DFT results

| Compound | Symmetry | Method | Density [g/cm³] | Energy above competing phases [meV/atom] | Cohesive energy [eV/atom] | States at Fermi level [per eV per atom] |
|---|---|---|---|---|---|---|
| Ba<sub>2</sub>Fe<sub>3</sub>IrAs<sub>4</sub> | Ibam, #72 | r2SCAN | 7.30 | 28 | 4.35 | 0.26 |